Simulation summary

At the LAK on r²SCAN geometries level, an O atom (bonded to 3 In; 3.98 Å from the defect) at interstitial H (charge +1; as a hydroxyl; nearest metals Zn at 2.6 Å, Zn at 2.6 Å, In at 2.8 Å, In at 2.9 Å and Ga at 3.2 Å) in low-density a-InGaZnO4 model with ρ = 5.24 g·cm⁻³ (remark: such values missed their lab check; a learned potential made the glass) shows a NQCC C_Q for ¹⁷O of 5.31 MHz.